Formula	Symmetry	Theory	V/N [Å³/atom]
Nb4S4V	I4/m, tetragonal	r²SCAN	16.7
C13Si11	P63cm, hexagonal	HSE06	9.9